intermetallic TaV<sub>4</sub>Ga<sub>3</sub> (No. 71) was studied in r²SCAN, where its field gradient Vzz (Ta) equals -18.1 ×10²¹ V/m², its field gradient's asymmetry (Ta) equals 0.95, its quadrupole coupling size (Ta) equals 1386 MHz and its highest NQR line (Ta) equals 268 MHz.

Within r²SCAN, the strontium magnesium palladium germanide Sr<sub>2</sub>MgPd<sub>4</sub>Ge<sub>3</sub> (No. 115) is found to have a field gradient Vzz (Sr) of 1.61 ×10²¹ V/m², a field gradient's asymmetry (Sr) of 0.47, a quadrupole coupling size (Sr) of 11.8 MHz, a highest NQR line (Sr) of 1.94 MHz, a field gradient Vzz (Mg) of 0.72 ×10²¹ V/m² and a field gradient's asymmetry (Mg) of 0.00.

Fr2C2O4·H2O (C2/c) was studied in r²SCAN, where its field gradient Vzz (Fr) equals -14.1 ×10²¹ V/m², its field gradient's asymmetry (Fr) equals 0.61, its field gradient Vzz (H) equals 3.52 ×10²¹ V/m², its field gradient's asymmetry (H) equals 0.11, its quadrupole coupling size (H) equals 0.243 MHz and its highest NQR line (H) equals 0.189 MHz.

intermetallic Zr<sub>3</sub>Zn<sub>4</sub>Al<sub>2</sub> (No. 12) was studied in r²SCAN, where its field gradient Vzz (Al) equals 2.17 ×10²¹ V/m², its field gradient's asymmetry (Al) equals 0.11, its quadrupole coupling size (Al) equals 7.67 MHz and its highest NQR line (Al) equals 2.30 MHz.

Within r2SCAN+rVV10, SnCsIBr<sub>2</sub> (No. 123) is found to have a field gradient Vzz (I) of 34.7 ×10²¹ V/m², a field gradient's asymmetry (I) of 0.00, a quadrupole coupling size (I) of 576 MHz, a highest NQR line (I) of 173 MHz, a field gradient Vzz (Br) of 24.2 ×10²¹ V/m² and a field gradient's asymmetry (Br) of 0.04.

the barium aluminum tin sulfide BaAl<sub>2</sub>SnS<sub>6</sub> (No. 15) was studied in r2SCAN+rVV10, where its field gradient Vzz (Ba) equals 7.49 ×10²¹ V/m², its field gradient's asymmetry (Ba) equals 0.02, its quadrupole coupling size (Ba) equals 42.8 MHz, its highest NQR line (Ba) equals 21.4 MHz, its field gradient Vzz (Al) equals 0.58 ×10²¹ V/m² and its field gradient's asymmetry (Al) equals 0.61.

NiRu3Rh2 (P-1) was studied in r²SCAN, where its field gradient Vzz (Ni) equals -0.62 ×10²¹ V/m², its field gradient's asymmetry (Ni) equals 0.25, its quadrupole coupling size (Ni) equals 2.43 MHz and its highest NQR line (Ni) equals 1.23 MHz.

Within r²SCAN, NASICON lithium titanium phosphate is found to have a field gradient Vzz (Li) of 0.00 ×10²¹ V/m², a field gradient Vzz (Ti) of 0.057 ×10²¹ V/m², a field gradient's asymmetry (Ti) of 0.00, a quadrupole coupling size (Ti) of 0.339 MHz, a highest NQR line (Ti) of 0.073 MHz and a field gradient Vzz (P) of 1.22 ×10²¹ V/m².

intermetallic Fe<sub>4</sub>Ir<sub>3</sub>Pd (No. 47) was studied in r²SCAN, where its field gradient Vzz (Pd) equals 3.89 ×10²¹ V/m², its field gradient's asymmetry (Pd) equals 0.21, its quadrupole coupling size (Pd) equals 62.0 MHz and its highest NQR line (Pd) equals 18.4 MHz.

C<sub>26</sub>H<sub>20</sub>N<sub>2</sub>O<sub>4</sub>S<sub>4</sub> (No. 2) was studied in r2SCAN+rVV10, where its field gradient Vzz (N) equals -7.46 ×10²¹ V/m², its field gradient's asymmetry (N) equals 0.04, its quadrupole coupling size (N) equals 3.69 MHz and its highest NQR line (N) equals 2.80 MHz.

Within r²SCAN, intermetallic Ba<sub>3</sub>ZnGa<sub>3</sub> (No. 12) is found to have a field gradient Vzz (Zn) of -3.25 ×10²¹ V/m², a field gradient's asymmetry (Zn) of 0.66, a quadrupole coupling size (Zn) of 9.59 MHz and a highest NQR line (Zn) of 2.69 MHz.

Zr6CrSb2 (P-62m) was studied in r²SCAN, where its field gradient Vzz (Cr) equals 5.02 ×10²¹ V/m², its field gradient's asymmetry (Cr) equals 0.03, its quadrupole coupling size (Cr) equals 18.2 MHz, its highest NQR line (Cr) equals 9.10 MHz, its field gradient Vzz (Sb) equals 2.06 ×10²¹ V/m² and its field gradient's asymmetry (Sb) equals 0.08.